{"formula": "Pb2SiGe2", "sg": "Cm", "case": "at the lattice parameters of Sn2SiGe2", "xc": "hybrid DFT (HSE06)", "electronic DOS in a window of about ±0.2 eV centered on the Fermi energy [states/eV per atom]": 0.098}
{"formula": "NiSi", "sg": "Pmmn", "xc": "DFT (LDA)", "electronic DOS in a window of about ±0.2 eV centered on the Fermi energy [states/eV per atom]": 0.269, "⟨vF⟩ [10⁵ m/s]": 5.968}
{"formula": "SnS3", "sg": "P4/mmm", "xc": "vdW-DF3-opt1", "remark": "doubtful", "electronic DOS in a window of about ±0.2 eV centered on the Fermi energy [states/eV per atom]": 0.607, "⟨vF⟩ [10⁵ m/s]": 7.548}
{"formula": "PtPbO4", "sg": "Cmmm", "xc": "mBEEF", "electronic DOS in a window of about ±0.2 eV centered on the Fermi energy [states/eV per atom]": 0.165}
{"formula": "Al3NiZnIrZr3", "sg": "P-6", "xc": "DFT (LDA)", "electronic DOS in a window of about ±0.2 eV centered on the Fermi energy [states/eV per atom]": 0.406}
{"formula": "Co2La2GeSi", "sg": "P4mm", "xc": "hybrid DFT (HSE06)", "remark": "doubtful: it relaxed to a cell whose proportions differ from the given one's by over 8%", "electronic DOS in a window of about ±0.2 eV centered on the Fermi energy [states/eV per atom]": 0.235, "spin polarisation in the vicinity of the Fermi level [%]": -15.92, "largest local spin magnetic moment μ_spin [Bohr magnetons]": 1.927}
{"formula": "AlGaCuNi", "sg": "F-43m", "xc": "r2SCAN+rVV10", "electronic DOS in a window of about ±0.2 eV centered on the Fermi energy [states/eV per atom]": 0.219, "⟨vF⟩ [10⁵ m/s]": 10.89}
{"formula": "MoPt2-type Pt2V", "xc": "mBEEF", "electronic DOS in a window of about ±0.2 eV centered on the Fermi energy [states/eV per atom]": 0.629, "⟨vF⟩ [10⁵ m/s]": 5.025}
{"formula": "Cd2Ir3Zr2", "sg": "R-3m", "xc": "hybrid DFT (HSE06)", "electronic DOS in a window of about ±0.2 eV centered on the Fermi energy [states/eV per atom]": 0.404}
{"formula": "Cu3Au-type Pt3Hf", "case": "-0.75% biaxial strain parallel to (001)", "xc": "hybrid DFT (HSE06)", "electronic DOS in a window of about ±0.2 eV centered on the Fermi energy [states/eV per atom]": 0.048, "strain energy Es [meV atom⁻¹]": 2.164, "mean in-plane stress (negative in compression) [GPa]": -2.899}
{"formula": "Hf2SiN", "sg": "P6_3/mmc", "xc": "DFT (PBEsol)", "electronic DOS in a window of about ±0.2 eV centered on the Fermi energy [states/eV per atom]": 0.333}
{"formula": "L11 PdAg", "sg": "R-3m", "xc": "DFT (PBEsol)", "electronic DOS in a window of about ±0.2 eV centered on the Fermi energy [states/eV per atom]": 0.474, "⟨vF⟩ [10⁵ m/s]": 6.651, "orientationally averaged unscreened plasma frequency [eV]": 6.457, "ħω_p,ab [eV]": 6.722, "unscreened plasma frequency along c [eV]": 5.891, "product of resistivity and electron mean free path, averaged over directions [10⁻¹⁶ Ω m²]": 8.836}
{"formula": "RhV", "sg": "Pmma", "xc": "DFT (PBEsol)", "electronic DOS in a window of about ±0.2 eV centered on the Fermi energy [states/eV per atom]": 1.382, "⟨vF⟩ [10⁵ m/s]": 2.805}
{"formula": "Ti2CSi", "sg": "Pmc2_1", "xc": "DFT (r2SCAN)", "electronic DOS in a window of about ±0.2 eV centered on the Fermi energy [states/eV per atom]": 0.229}
{"formula": "NiScSi", "sg": "P-62m", "xc": "DFT (r2SCAN)", "electronic DOS in a window of about ±0.2 eV centered on the Fermi energy [states/eV per atom]": 0.347}
{"formula": "Al2ZnPtBa", "sg": "I4mm", "xc": "WC", "electronic DOS in a window of about ±0.2 eV centered on the Fermi energy [states/eV per atom]": 0.670}